| crystal | system | functional | remark | shortest Al–N bond length [angstrom] | max. Al-N bond distance [angstrom] | Al(surface)-N(adsorbate) bond distance [angstrom] |
|---|---|---|---|---|---|---|
| clean AlN(10-10) surface | surface Al atom (bonded to 3 N, and to N of the adsorbate; 0.1 Å above the adsorbate-free surface's top heavy atom; one of 3 alike) beside reacted Hf(NEtMe)4 (split into C9H24HfN3 (on Al and N) and C3H8N (on Al)), adsorbate coverage of 0.59 per nm² | r²SCAN+rVV10 | other products may be lower | 1.88 | 1.95 | 1.89 |